DFT results

At the rev-vdW-DF2 level, an ordered monolayer of the phosphonic acid C6H7O3P (R-PO(OH)2 → RPO3H* + ½ H2, R = phenyl) on clean Rh(111) (molecules packed at 4.6 per nm², 2 to a cell) shows an average number of molecule–surface bonds of 2.5 per molecule and a mean bond length between adsorbate O and surface Rh of 2.21 Å.

At the rev-vdW-DF2 level, an ordered monolayer of the thiol C6H6S (R-SH → RS* + H*, R = phenyl, H* on a surface anion) on bare β-Ga2O3(010) (4.37 molecules per nm², 3 per cell) shows an average number of molecule–surface bonds of 1.33 per molecule and a mean bond length between adsorbate S and surface Ga of 2.34 Å.

At the rev-vdW-DF2 level, an ordered monolayer of the carboxylic acid C7H6O2 (R-COOH → RCOO* + ½ H2, R = phenyl) on clean Ir(111) (molecules packed at 3.93 per nm², 2 to a cell) shows an average number of molecule–surface bonds of 2 per molecule and a mean bond length between adsorbate O and surface Ir of 2.09 Å.

According to rev-vdW-DF2, an ordered monolayer of the carboxylic acid C8H8O2 (R-COOH → RCOO* + ½ H2, R = benzyl) on clean Al(111) (molecules packed at 4.15 per nm², 2 to a cell) has an average number of molecule–surface bonds of 2 per molecule and a mean bond length between adsorbate O and surface Al of 1.93 Å.

At the rev-vdW-DF2 level, an ordered monolayer of the thiol C6H6S (R-SH → RS* + H*, R = phenyl, H* on a surface anion) on bare tetragonal SrTiO3(001), TiO2-ended (molecules packed at 3.3 per nm², 1 to a cell) shows an average number of molecule–surface bonds of 2 per molecule, a distance from the adsorbed molecule's S to the surface Ti it is bonded to of 2.40 Å and a distance from the adsorbed molecule's C to the surface Ti it is bonded to of 2.85 Å.

According to rev-vdW-DF2, an ordered monolayer of the thiol C6HF5S (R-SH → RS* + H*, R = pentafluorophenyl, H* on a surface anion) on adsorbate-free anatase TiO2(101) (molecules packed at 3.45 per nm², 2 to a cell) has an average number of molecule–surface bonds of 1.5 per molecule, a distance from the adsorbed molecule's F to the surface Ti it is bonded to of 2.36 Å and a mean bond length between adsorbate S and surface Ti of 2.47 Å.

According to rev-vdW-DF2, an ordered monolayer of the amine C6H7N (R-NH2 → RNH2*, R = phenyl) on clean Au(111) (molecules packed at 4.58 per nm², 2 to a cell) (remark: without the herringbone reconstruction; no molecule is bonded to the surface) has an average number of molecule–surface bonds of 0.0 per molecule.

According to rev-vdW-DF2, an ordered monolayer of the phosphonic acid C2H7O3P (R-PO(OH)2 → RPO3H* + ½ H2, R = ethyl) on bare NiAl(110) surface (molecules packed at 4.33 per nm², 1 to a cell) has an average number of molecule–surface bonds of 2 per molecule and a mean bond length between adsorbate O and surface Al of 1.90 Å.

According to rev-vdW-DF2, an ordered monolayer of the phosphonic acid C12H11O3P (R-PO(OH)2 → RPO3H* + H*, R = biphenyl-4-yl, H* on a surface anion) on bare AlN(10-10) surface (molecules packed at 3.24 per nm², 1 to a cell) (remark: protons moved, so the layer isn't quite the equation's product) has an average number of molecule–surface bonds of 2 per molecule and a mean bond length between adsorbate O and surface Al of 1.75 Å.

According to rev-vdW-DF2, an ordered monolayer of the carboxylic acid C13H10O2 (R-COOH → RCOO* + ½ H2, R = biphenyl-4-yl) on clean Ag(111) (molecules packed at 3.97 per nm², 2 to a cell) has an average number of molecule–surface bonds of 2.5 per molecule and a mean bond length between adsorbate O and surface Ag of 2.31 Å.

At the rev-vdW-DF2 level, an ordered monolayer of the thiol C6H6S (R-SH → RS* + ½ H2, R = phenyl) on bare WC(0001), ending in W (molecules packed at 3.9 per nm², 2 to a cell) (remark: a ring has leant over, and binds through its carbons) shows an average number of molecule–surface bonds of 5.5 per molecule, a mean bond length between adsorbate C and surface W of 2.44 Å and a mean bond length between adsorbate S and surface W of 2.51 Å.

At the rev-vdW-DF2 level, an ordered monolayer of the phosphonic acid C6H2F5O3P (R-PO(OH)2 → RPO3H* + H*, R = pentafluorophenyl, H* on a surface anion) on bare (0001)-oriented α-Al2O3 substrate (molecules packed at 2.04 per nm², 2 to a cell) (remark: protons moved, so the layer isn't quite the equation's product; includes a rearrangement of the surface) shows an average number of molecule–surface bonds of 3 per molecule and a mean bond length between adsorbate O and surface Al of 1.84 Å.